Calculated properties

A neutral cobalt-on-manganese antisite (Co<sub>Mn</sub>) in Al<sub>4</sub>Co<sub>2</sub>Mn (R-3m, no. 166) (42-atom host supercell, chemical potentials taken from the elemental phases) was studied in PBEsol, where its formation energy equals -0.38 eV.
Within vdW-DF3-opt2, a neutral copper-on-lanthanum antisite (Cu<sub>La</sub>) (12-fold site) in Cu<sub>3</sub>La<sub>3</sub>Pd (Imm2, no. 44) (35-atom host supercell, chemical potentials taken from the elemental phases) (remark: doubtful: it includes the strain energy of another functional's geometry) is found to have a formation energy of 3.14 eV.
Within r2SCAN+rVV10, a neutral copper-on-aluminum antisite (Cu<sub>Al</sub>) in Al<sub>3</sub>Cu<sub>2</sub>PdZr<sub>3</sub> (P31m, no. 157) (27-atom host supercell, chemical potentials taken from the elemental phases) is found to have a formation energy of 1.35 eV.
Within LDA, a neutral vacancy on the indium sublattice (V<sub>In</sub>) in Cu<sub>6</sub>InSi (Pmm2, no. 25) (32-atom host supercell, chemical potentials taken from the elemental phases) (remark: doubtful: it includes the strain energy of another functional's geometry) is found to have a formation energy of 2.37 eV.
Within r²SCAN, a neutral silver-on-tin antisite (Ag<sub>Sn</sub>) (site 2 of 3) in Ag<sub>3</sub>CuLa<sub>2</sub>Sn<sub>4</sub> (P-4m2, no. 115) (30-atom host supercell, chemical potentials taken from the elemental phases) is found to have a formation energy of 0.30 eV.
A neutral Zn vacancy (5-fold site) in BaPtZn3 (I4mm) (25-atom cell, from the pure elements) was studied in r2SCAN+SOC, where its formation energy equals 0.23 eV.
A neutral vacancy on the oxygen sublattice (V<sub>O</sub>) in At<sub>2</sub>H<sub>4</sub>MgO<sub>2</sub> (C2/m, no. 12) (36-atom host supercell, chemical potentials taken from the elemental phases) was studied in PBEsol, where its formation energy equals 3.75 eV.
Within LDA, a neutral Zn vacancy (site 6 of 6) in HgZn3S4 (R3m) (48-atom cell, from the pure elements) (remark: doubtful: it includes the strain energy of another functional's geometry) is found to have a formation energy of 3.79 eV.
A neutral Zr vacancy in a sheet of ZrF4 (40-atom cell, Zr-rich) was studied in PET-OMat-S (machine-learned potential), where its formation energy equals 20.47 eV.
A neutral vacancy on the zinc sublattice (V<sub>Zn</sub>) (site 1 of 3) in ordered Cd<sub>0.2</sub>Hg<sub>0.2</sub>Zn<sub>0.6</sub>Te (P1, no. 1) (30-atom host supercell, chemical potentials taken from the elemental phases) was studied in r²SCAN (remark: doubtful), where its formation energy equals 2.35 eV.
A neutral vanadium-on-zinc antisite in Ga<sub>3</sub>VZn<sub>3</sub> (R-3m, no. 166) (28-atom host supercell, chemical potentials taken from the elemental phases) was studied in r²SCAN (remark: doubtful), where its formation energy equals 0.69 eV.
Within r2SCAN+SOC, a neutral rhodium-on-tellurium antisite (Rh<sub>Te</sub>) (site 1 of 2) in La<sub>4</sub>PtRhTe<sub>2</sub> (P2/m, no. 10) (32-atom host supercell, chemical potentials taken from the elemental phases) (remark: doubtful: it includes the strain energy of another functional's geometry) is found to have a formation energy of 3.34 eV.